Calculated properties

7-layer-thick WSe2 film stacked AbA-BcB-CaC-AbA-BcB-CaC-AbA, stacking sequence read from the bottom up, capital letters denote anions by HSE06 on r²SCAN+rVV10 geometries (remark: not checked against measurements) => share of the valence band maximum on layer 6 from the bottom 41 %, share of the valence band maximum on layer 7 from the bottom 14 %, conduction band minimum relative to the vacuum above (at 0.56 of the way from Γ to K) -3.797 eV, share of the conduction band minimum on layer 1 from the bottom 21 %, share of the conduction band minimum on layer 2 from the bottom 36 %, share of the conduction band minimum on layer 3 from the bottom 26 %